Compound; Space group; Case; Theory; Remark; Result; experimental value
Ni3AgCu2Sn2; Cmmm, orthorhombic; -; revPBE; -; electronic density of states near the Fermi level (within about 0.4 eV) 0.512 states/eV per atom; -
NbSiC2; P3m1, trigonal; ordered P3m1 structure with 12% unlike-atom pairs; PBEsol; -; "electronic density of states near the Fermi level (within about 0.4 eV) 0.246 states/eV per atom; total-energy difference E − E(ordered P63mc) -142.1 meV/atom"; -
Nb3Si; P42/n, tetragonal; lattice parameters set to Zr3Si values; PBEsol; -; electronic density of states near the Fermi level (within about 0.4 eV) 0.861 states/eV per atom; -
CuAlCr4S8; F-43m, cubic; -; PBEsol; doubtful; "electronic density of states near the Fermi level (within about 0.4 eV) 0.134 states/eV per atom; spin polarization around the Fermi energy 28.30 %"; -
Si7C4Ge3; Imm2; +3% biaxial strain in the (001) plane, other dimensions held; PBE; -; electronic density of states near the Fermi level (within about 0.4 eV) 0.141 states/eV per atom; -
Mn; Fmmm, orthorhombic; pressurized to 15 GPa; PBEsol; -; "electronic density of states near the Fermi level (within about 0.4 eV) 1.748 states/eV per atom; max. atomic spin moment m_s 1.064 μB"; Mn (α, I-43m) at ambient pressure: ordered moment = 2.32 μB (for Mn, site I, noncollinear antiferromagnetic state, Freeman-Watson form factor, neutron diffraction)
W2Ti2S7Se; Pm; -; PBE+D3(BJ); -; electronic density of states near the Fermi level (within about 0.4 eV) 0.505 states/eV per atom; -
Ga7InN8; Cmmm; on the lattice of Sc7InN8; PBE; -; electronic density of states near the Fermi level (within about 0.4 eV) 0.098 states/eV per atom; -